When the (0001) facet of MoFe3 (P6_3/mmc, No. 194) (film 8.1 angstroms in thickness) is calculated with GGA-PBEsol, the surface formation energy is 2.94 J m-2.
We ran GGA-PBE on a (010) thin film of ordered Hf0.5Ti0.5Si (around 10 Å in thickness, indices relative to the ordered structure's axes, outermost Hf exchanged for Ta) and found that its electronic DOS in a window of about ±0.2 eV centered on the Fermi energy is 0.684 states/eV per atom, its electron spin polarization in an energy window around E_F is -7.83 % and its largest on-site spin moment is 0.083 μB.
We ran GGA-PBEsol on a neutral vacant O site (Va_O) (next to 1 Si) in ordered ZrSi0.5Ge0.5O4 (I-4, No. 82) (relative to the pure elements, supercell of 24 atoms) and found that its formation enthalpy is 5.85 eV.
We ran HSE03 on the (11-20) surface of CdZnS2 (P3m1) (5.9 Å film) and found that its electron affinity χ is 3.44 eV.
When the (110) facet of MgIr2Si (Fm-3m, No. 225) (film 6.3 angstroms in thickness) is calculated with GGA-PBEsol, the surface formation energy is 1.62 J m-2.
When PdNiBiSb (P3m1, No. 156) is calculated with PET-OMat-S (machine-learned potential) (remark: without LO-TO splitting), the maximum zone-center phonon frequency (no LO-TO splitting) is 204 cm-1.
We ran r²SCAN on In on the Zn site (In_Zn) in CdZn2O3 (Imm2, No. 44) (1 of 10 replaced) and found that its calculated largest energy gap near the Fermi level is 0.386 eV and its calculated ε(lowest unoccupied) − ε(highest occupied) is 0.000 eV.
When a neutral vacant Ru site (Va_Ru) in Ru2HgSi (P4/mmm, No. 123) (relative to the pure elements, supercell of 32 atoms) is calculated with GGA-PBE (remark: doubtful: it includes the strain energy of another functional's geometry), the formation enthalpy is 0.32 eV.
When the (110) facet of AgSe (F-43m, No. 216) (film 10.5 angstroms in thickness) is calculated with revPBE+D3(BJ), the electronic DOS in a window of about ±0.2 eV centered on the Fermi energy is 0.941 states/eV per atom.
When ordered LiSbSe0.5S1.5 (P1, No. 1) is calculated with PET-OMat-S (machine-learned potential), the elastic Debye temperature θ_D is 213.9 K.
When Sn substituting for Bi in Zr2Rh2BiSb (R3m) (1 in 4) is calculated with r²SCAN (remark: doubtful: it includes the strain energy of another functional's geometry), the substitutional energy is 0.08 eV.
We ran GGA-PBEsol on L11 PtPd (R-3m, No. 166) and found that its a-axis lattice constant is 2.746 Å and its unit-cell parameter c is 13.54 Å.
When a substitutional B dopant (B_C) in a sheet of carbon (12.5% B-doped, at an in-plane biaxial strain of +2%) is calculated with r²SCAN (remark: doubtful), the net μ_spin per cell is 0.167 μB and the largest on-site spin moment is 0.043 μB.
When the (010) facet of TiNbMo2 (Imm2, No. 44) (film 8.8 angstroms in thickness) is calculated with PET-OMAD-S (machine-learned potential), the surface formation energy is 2.49 J m-2.
We ran GGA-PBE on the (0001) facet of alpha-quartz germanium dioxide (P3_121, No. 152) (film 9.4 angstroms in thickness) and found that its VBM depth below vacuum is 8.08 eV.
When ordered Ge0.5Si0.5C (R3m, No. 160) is calculated with GGA-PBE, the a-axis lattice constant is 3.183 Å and the unit-cell parameter c is 15.60 Å.